First-principles data

| compound | method | remark | rate per path of descending the step by exchange (25 °C) [s⁻¹] | rate per path of descending the step by exchange (100 °C) [s⁻¹] | rate per path of descending the step by exchange (250 °C) [s⁻¹] | rate per path of descending the step by exchange (400 °C) [s⁻¹] |
|---|---|---|---|---|---|---|
| single Pd adatom at an A step (with a square microfacet) of Ti(0001) | transition-state theory on r2SCAN+rVV10 with PBEsol's prefactor | this method missed its lab check on barriers; the prefactor is assumed, and may be tenfold off | 3.2e+06 | 4.7e+07 | 1e+09 | 5.7e+09 |
| single bismuth adatom at the B-type step edge, with its triangular microfacet, on hafnium (0001) | transition-state theory on RPBE with PBEsol's prefactor | the same calculation in r2SCAN+rVV10 missed its lab check on barriers; the program warned about an electronic state; the prefactor is assumed, and may be tenfold off | 6.9e+07 | 4.8e+08 | 4.3e+09 | 1.5e+10 |
| a single Ag adatom at an A step (with a square microfacet) of Cu(111) | transition-state theory on r2SCAN+rVV10 | this method missed its lab check on barriers; the prefactor is assumed, and may be tenfold off | 1100 | 74000 | 8.6e+06 | 1.2e+08 |
| a single Ti adatom at an A step (with a square microfacet) of Mg(0001) | transition-state theory on PBEsol with r2SCAN+rVV10's prefactor | the same calculation in r2SCAN+rVV10 missed its lab check on barriers; the adatom is metastable, as it's lower once it enters or rearranges the surface; the prefactor is assumed, and may be tenfold off; only a scale, as the barrier is under 3 kT | 2e+11 | 3.1e+11 | 5.2e+11 | 7e+11 |
| single Nb adatom at an A step (with a square microfacet) of Al(111) | transition-state theory on PBEsol with r2SCAN+rVV10's prefactor | the same calculation in r2SCAN+rVV10 missed its lab check on barriers; the adatom is metastable, as it's lower once it enters or rearranges the surface; functionals disagree on its spin; the prefactor is assumed, and may be tenfold off; only a scale, as the barrier is under 3 kT | 2.5e+11 | 4e+11 | 6.7e+11 | 8.9e+11 |
| a single Fe adatom at an A step (with a square microfacet) of Pt(111) | transition-state theory on RPBE with PBEsol's prefactor | the same calculation in r2SCAN+rVV10 missed its lab check on barriers; the prefactor is assumed, and may be tenfold off | 4.5e+07 | 4.3e+08 | 5.6e+09 | 2.3e+10 |
| isolated Zn adatom at a close-packed step edge of V(110) | transition-state theory on PBEsol | the same calculation in r2SCAN+rVV10 missed its lab check on barriers; the prefactor is assumed, and may be tenfold off | 14000 | 550000 | 3.7e+07 | 3.9e+08 |
| single rhodium adatom at the B-type step edge, with its triangular microfacet, on iridium (111) | transition-state theory on RPBE with r2SCAN+rVV10's prefactor | the same calculation in r2SCAN+rVV10 missed its lab check on barriers; the prefactor is assumed, and may be tenfold off | 0.0043 | 3.9 | 8900 | 650000 |
| isolated Fe adatom at a close-packed step edge of Ta(110) | transition-state theory on r2SCAN+rVV10 with PBEsol's prefactor | this method missed its lab check on barriers; the slab's magnetism may be an artefact; the prefactor is assumed, and may be tenfold off | 16 | 2900 | 1.1e+06 | 2.8e+07 |